Calculations on Li2HfN2 (P-3m1) with DFT-r2SCAN yield a calculated min. direct gap of 3.12 eV. Calculations on ordered Cs0.5Li0.5PO3 (I-42m) with DFT-HSE06 yield a calculated min. direct gap of 6.64 eV. Calculations on AgInF4 (C2/c) with DFT-HSE06 yield a calculated min. direct gap of 3.03 eV. With r2SCAN+rVV10, we obtain for ordered Cs0.5Li0.5HgBr3 (P1) a calculated min. direct gap of 2.58 eV.